First-principles data

compound  space group  theory  CBM effective mass [m₀]
rhombohedral MgZn₄Se₃Te₂  R3m  PBEsol  0.10